Calculated properties

1. Ti2PbSr3O9 (space group P-3m1, #164): DFT (LDA) (remark: doubtful) me* 0.56 mₑ
2. NbAlO4 (space group I-4m2, #119): DFT-PBE (remark: doubtful) me* 0.55 mₑ
3. Ba2ScTaO6 (space group P4/mmm): PW91 me* 0.43 mₑ
4. Ga3LuO6 (space group Cm, #8): DFT-PBEsol me* 0.28 mₑ
5. As2S3 (space group P-1, #2), -1.5% uniaxial strain along [100]: PBE+D3(BJ) me* 0.67 mₑ
6. InScN2 (space group C2/m, #12): DFT-PBEsol me* 0.23 mₑ
7. AlNaCs2Cl6 (space group Fm-3m, #225): DFT-PBEsol me* 0.43 mₑ
8. ferroelectric orthorhombic HfO2, +2.4% biaxial strain in the (010) plane: WC (remark: doubtful) me* 1.32 mₑ
9. HfSi3O8 (space group P2/m, #10): rev-vdW-DF2 me* 0.79 mₑ
10. InAl2Sb2As (space group P3m1): PBEsol+D3(BJ) (remark: doubtful: the gap is so narrow that the bands may be inverted) me* 0.03 mₑ
11. Sr6SiGeO2 (space group Pmma, #51), +1.6% biaxial strain in the (001) plane: DFT-PBE (remark: doubtful: the gap is so narrow that the bands may be inverted) me* 0.11 mₑ
12. GaSc5Y2N8 (space group C222, #21): DFT-r2SCAN me* 0.28 mₑ